Computed values

Task: estimate the r2SCAN+rVV10 result for Ni$_2$Cr$_2$Se$_5$ [C2/c].
Answer: density 6.31 g/cm³, energy above competing phases 43 meV/atom and cohesive energy 4.00 eV/atom

Q: What does r2SCAN+U give for NaCuNi$_3$O$_8$ [R$\bar{3}$m]?
A: The density is 4.20 g/cm³ and the energy above competing phases is 52 meV/atom.

Q: What does r2SCAN+rVV10 give for Fe$_4$VSe$_5$ [P2$_1$/m]?
A: The density is 5.59 g/cm³, the energy above competing phases is 59 meV/atom and the cohesive energy is 4.28 eV/atom.

Q: What does r²SCAN give for calcite-type AlBO$_3$?
A: The density is 3.60 g/cm³, the energy above competing phases is 2 meV/atom and the cohesive energy is 6.62 eV/atom.